Simulation summary

According to RPBE ΔSCF on r2SCAN+rVV10 geometries, a surface Co atom (bonded to 7 Si, and to S of the adsorbate; 0.3 Å below the adsorbate-free surface's top heavy atom) beside intact adsorbed H2S on CoSi2(111) (bare, Si-Co-Si termination) (coverage 0.91 per nm²) (remark: its lab check passed, but had no case like this; at best metastable, as a reacted form is lower) has a Co 2p3/2 core-level shift with respect to the substrate line of -0.16 eV.
At the RPBE ΔSCF on r2SCAN+rVV10 geometries level, a surface Co atom (bonded to 9 Co, and to Si and Cl of the adsorbate; 0.2 Å above the adsorbate-free surface's top heavy atom; one of 3 alike) beside reacted Si2Cl6 (split into Cl3Si2 (on Co) and 3 × Cl (on Co)) on pristine cobalt (0001) substrate (coverage 1.19 per nm²) (remark: its lab check passed, but had no case like this; other products may be lower; about the mean of a spin-split line) shows a Co 2p3/2 core-level shift with respect to the substrate line of -0.17 eV.
At the RPBE ΔSCF on r2SCAN+rVV10 geometries level, a Co atom (bonded to 7 C, and to 2 Ir of the surface) of intact adsorbed CoCp(CO)2 on pristine iridium (111) substrate (coverage 0.98 per nm²) (remark: not checked against measurements; partly dissociated, with a bond stretched by over 18%; at best metastable, as a reacted form is lower; less sure for a transition metal in a compound) shows a core-level Co 2p3/2 binding-energy shift (relative to Co bonded to 7 C in gaseous CoCp(CO)2, after adding the adsorbate-free surface's work function) of -2.11 eV.
At the r2SCAN ΔSCF on r2SCAN+rVV10 geometries level, a Co atom (in C5H5Co; bonded to 5 C, and to 3 Si of the surface) of the adsorbed product of the step Si-H* + CoCp2 → Si-Co(C5H5)* + CpH on Si(100)-(2×1), with one H on each dimer atom (coverage 0.85 per nm²) (remark: not checked against measurements; the product may have lower forms; about the mean of a spin-split line; less sure for a transition metal in a compound) shows a core-level Co 2p3/2 binding-energy shift (relative to Co bonded to 7 C in gaseous CoCp(CO)2) of -2.71 eV, an initial-state part of the Co 2p3/2 shift (relative to Co bonded to 7 C in gaseous CoCp(CO)2) of -0.16 eV and a final-state (screening) part of the Co 2p3/2 shift (relative to Co bonded to 7 C in gaseous CoCp(CO)2) of -2.55 eV.